Computed values

Q: What does revTPSS give for Hg₂Mg₂Se₃Te (R3m) (with the lattice vectors of Cd₂Hg₂Se₃Te)?
A: The calculated smallest valence-to-conduction band gap at the same k-point is 0.149 eV.

Task: estimate the HSE06 result for Zn₄Hg₂S₅Se (R3m).
Answer: calculated smallest valence-to-conduction band gap at the same k-point 1.541 eV

Q: What does r2SCANh give for Rb₃ClI₂ (P3̄m1) (with the lattice vectors of Cs₃ClI₂)?
A: The calculated smallest valence-to-conduction band gap at the same k-point is 4.636 eV.

Q: What does HSE06 give for ScHg₂AgSe₄ (I4̄2m)?
A: The calculated smallest valence-to-conduction band gap at the same k-point is 1.550 eV.

Q: What does PBEsol give for Rb2CaThO4 (P2/m) (+2.4% biaxial strain in the (010) plane)?
A: The calculated smallest valence-to-conduction band gap at the same k-point is 3.073 eV.

Q: What does r2SCAN+D3(BJ)-ATM give for In₆PAs₅ (P4̄m2)?
A: The calculated smallest valence-to-conduction band gap at the same k-point is 0.288 eV.

Task: estimate the r2SCAN result for hafnium germanate (Pmn2₁).
Answer: calculated smallest valence-to-conduction band gap at the same k-point 3.184 eV

Task: estimate the PBEsol result for InTlNa₂F₆ (R3) (+3% [0001]/[112̄0] shear strain).
Answer: calculated smallest valence-to-conduction band gap at the same k-point 4.064 eV